Simulation summary

Compound & Space group & Method & Hill-averaged shear modulus GH [GPa] & Polycrystalline Young's modulus (Hill) [GPa] & Elastic modulus C11 [GPa] & Elastic modulus C12 [GPa] & Elastic modulus C13 [GPa] & Elastic modulus C33 [GPa] \\
\hline
Lu2Mn3Fe & R-3m & SevenNet-0 (machine-learned potential) & 18.22 & 51.56 & 117.1 & 85.11 & 91.12 & 148.1 \\